DFT results

freestanding (011)-oriented HfO2 thin film 8 cation layers thick, cut from the ferroelectric orthorhombic Pca2_1 phase, polar axis c, with 2 × (F⁻ added on the positive face and O replaced by F on the negative face) per 37 Å² cell
functional: r2SCAN+rVV10
remark: not checked against measurements; it may have no barrier to the lower form; only metastable
mean bond length of F bound to 2 cations (at the polarization's positive face): 2.19 Å
mean Bader charge of F bound to 2 cations (at the polarization's positive face): -0.78 e
mean bond length of O bound to 3 cations (at the polarization's positive face): 2.10 Å
mean Bader charge of O bound to 3 cations (at the polarization's positive face): -1.29 e

freestanding (101)-oriented ZrO2 thin film 8 cation layers thick, cut from the ferroelectric orthorhombic Pca2_1 phase, polar axis c, with 1 × (F⁻ added on the positive face and O replaced by F on the negative face) per 37 Å² cell
functional: r2SCAN+rVV10
remark: not checked against measurements
mean bond length of F bound to 2 cations (at the polarization's positive face): 2.25 Å
mean Bader charge of F bound to 2 cations (at the polarization's positive face): -0.78 e
mean bond length of O bound to 2 cations (at the polarization's positive face): 2.03 Å
mean Bader charge of O bound to 2 cations (at the polarization's positive face): -1.27 e
mean bond length of O bound to 3 cations (at the polarization's positive face): 2.17 Å
mean Bader charge of O bound to 3 cations (at the polarization's positive face): -1.32 e